{"formula": "amorphous InGaZnO_x (In/Ga/Zn molar ratio 1/3/6)", "case": "H atom (of a hydroxyl; nearest O at 0.974 and 2.25 Å; its O has Zn at 1.97 Å (which has 4 O), Zn at 2.18 Å (4 O), In at 2.20 Å (6 O)) at interstitial H (charge -1; as a hydroxyl; nearest metals Zn at 2.5 Å, Zn at 2.6 Å, In at 2.7 Å, Ga at 3.0 Å and Zn at 3.0 Å)", "xc": "LAK on r²SCAN geometries", "remark": "such values missed their lab check, which had only other elements; a learned potential made the glass; it may ionize in a larger cell; metals trap two of the electrons, and in HSE06 such forms are almost never as stable as charge +1; includes a lasting rearrangement of the glass", "C_Q(²H) [MHz]": 0.276, "asymmetry ηQ of the quadrupole coupling tensor": 0.05}
{"formula": "gas-phase reaction Zr(OSiMe3)4 → Zr(OSiMe3)3 + OSiMe3", "xc": "a collision-limit estimate on PBE0-D3(BJ)", "remark": "not checked against measurements", "log10 of the upper limit to the high-pressure-limit rate constant (s⁻¹) at 200 °C": -39.7, "log10 of the upper limit to the high-pressure-limit rate constant (s⁻¹) at 300 °C": -29.1, "log10 of the upper limit to the high-pressure-limit rate constant (s⁻¹) at 400 °C": -21.6}
{"formula": "amorphous InGaZnO_x (In/Ga/Zn molar ratio 3/1/2)", "case": "O atom (bonded to 4 In; 3.14 Å from the defect) at an O vacancy (charge +2; the missing O was bonded to 3 In and 1 Zn; nearest metals In at 2.4 Å, In at 2.5 Å, In at 2.6 Å, Zn at 2.8 Å and In at 3.5 Å)", "xc": "HSE06 on r²SCAN geometries", "remark": "such values missed their lab check; a learned potential made the glass", "electric quadrupole coupling constant C_Q of the O-17 nucleus [MHz]": 2.14}
{"formula": "silicon-doped tetragonal-phase Hf₀.₅Zr₀.₅O₂ (P42/nmc), doping level 6.25% of cation sites", "case": "clamped to the polar phase's (111) plane at +2% biaxial strain, in its own lowest orientation, one quasi-random Hf15Zr15Si2O64 cell", "xc": "r²SCAN+rVV10", "remark": "not checked against measurements; the tetragonal cell is distorted, and is tetragonal only on average", "direction-averaged optical permittivity": 4.76}
{"formula": "densified amorphous SiO₂ network", "case": "one triplet O2 molecule, at one cell's lowest site, centred 2.57 Å from the nearest atom of the undisturbed glass, closest contact O to O 2.79 Å", "xc": "r²SCAN+rVV10", "remark": "not checked against measurements; the glass is a bond-switching model; the search can miss sites where the gas takes an electron or reacts", "ΔE_sol (free gas → dissolved state, negative if exothermic) [eV]": -0.14, "change in zero-point energy on dissolution [eV]": 0.04}
{"formula": "Cu₆Sr₂P₅", "sg": "I4/mmm", "case": "r2SCAN structure", "xc": "PBEsol + Boltzmann transport with a constant relaxation time", "remark": "the same calculation in r2SCAN missed its lab check on Hall coefficients for a constant mean free path", "weak-field ordinary Hall coefficient at 295 K with the magnetic field along the a axis [×10⁻¹⁰ m³/C]": 8.70, "low-field ordinary Hall coefficient RH at 295 K for B ∥ c [×10⁻¹⁰ m³/C]": -0.859, "orientation-averaged normal Hall coefficient at 295 K (low field, negative for n-type conduction) [×10⁻¹⁰ m³/C]": 5.51}
{"formula": "reaction HI* → H* + I* on N-terminated ε-TaN(10-11)", "xc": "r²SCAN+rVV10//rev-vdW-DF2", "remark": "not checked against measurements", "ΔE_rxn (species adsorbed separately) [eV]": -2.71}
{"formula": "[Ta(C₃H₇NO₂)(OH)₅] in water", "case": "octahedral, singlet, ligand bound by 1 carboxyl O, protonated at amine N; ligand, in any protonation state: β-alaninate", "xc": "ωB97M-V/SMD//B3LYP-D4 with no outer waters", "IAO-derived charge on the tantalum atom [e]": 1.98, "intrinsic atomic orbital charge on the β-alaninate ligand [e]": 0.27, "mean partial charge per coordinated hydroxide in the intrinsic atomic orbital basis [e]": -0.45, "IAO charge on the most positive H [e]": 0.409}
{"formula": "Si2N2O", "sg": "Cmc21", "case": "F on O's site next to a vacancy of O, charge +1, C1 but nearly Cs symmetry", "xc": "PBEsol at r²SCAN's lattice", "⟨d(F–Si)⟩ over 2 Si neighbors of the defect F [Å]": 1.793}
{"formula": "the reaction Ru(tmm)* → Ru(CH2C(CH)CH2)* + H* on Al-terminated RuAl(100)", "case": "tmm: trimethylenemethane", "xc": "rev-vdW-DF2", "remark": "this method missed its lab check; the barrier may be too low, as DFT didn't follow the whole path", "activation energy from the adsorbed reactant [eV]": 1.69}
{"formula": "gaseous Rh(MeCp)⁻", "case": "quartet, anion of: (methylcyclopentadienyl)rhodium", "xc": "r²SCAN-D4//ωB97X-D3(BJ)", "remark": "the doublet is spin-contaminated, so the true gap may differ much", "Eel(doublet) − Eel(quartet) [eV]": 0.42}
{"formula": "(Mg, La) co-substituted perovskite CaTiO₃ (1 Mg on Ti sites and 2 La on Ca sites per 8 formula units)", "case": "lowest arrangement found, stress-free, space group P1, pseudocubic axes a ≤ b ≤ c", "xc": "LDA", "remark": "not checked against measurements", "unit-cell dimension a [Å]": 3.794, "length of lattice vector b [Å]": 3.807, "c-axis length [Å]": 3.808, "cell volume divided by the number of formula units [Å³]": 55.00}